Simulation summary

[revTPSS] trigonal Cu₂ZnSnO₄ (P3̄m1): electronic density of states near the Fermi level (within about 0.2 eV) = 0.585 states/eV per atom
[rigid-ion Morse (force field)] rhombohedral Mg₂TiSiO₆ (R3), uniaxial strain ε = -2% along [11̄00]: E_strained − E_unstrained = 3.330 meV/atom, stress along the uniaxial loading direction (positive for tension) = -5.502 GPa
[PET-OMAD-S+D3(BJ) (machine-learned potential)] trigonal ordered In₀.₂₅Ga₀.₇₅Se (P3m1): G_VRH = 22.35 GPa, Hill Young's modulus EH = 56.26 GPa, elastic stiffness constant C11 = 88.44 GPa, elastic stiffness constant C12 = 30.37 GPa, elastic stiffness constant C13 = 15.82 GPa, elastic stiffness constant C33 = 59.64 GPa
[optB88-vdW] orthorhombic lanthanum monosilicide (LaSi) (Cmcm) (remark: doubtful: it includes the strain energy of another functional's geometry): formation energy = -0.72 eV per atom; vs expt.: LaSi (Pnma): formation enthalpy -130 kJ/mol (298 K)